DFT results

Mn3SbO8 (space group P6_3mc, no. 186) by r2SCAN+U → electrons per atom (filled shells, O 2p) 4.9, band centre from the Fermi level (filled shells, O 2p) -4.56 eV
Mg2CoRuGe2 (space group Ibam, no. 72) by r²SCAN → mean Bader charge (Mg) 1.59 e, mean Bader charge (Co) -0.45 e, mean Bader charge (Ru) -0.97 e, mean Bader charge (Ge) -0.88 e